DFT results

Crystal  System  Method  Workfunction [eV]
Hf2NbTe6  2D sheet  DFT-LDA  4.93